Calculated properties

PtFeSb (space group P-62m) (P = 6 GPa) was studied in DFT (PBE), where its theoretical bandgap equals 0.0 eV.
Within HSEsol, a two-dimensional structure of VSeTe (at the lattice parameters of MoSeTe) (remark: doubtful) is found to have an EA of 4.5 eV.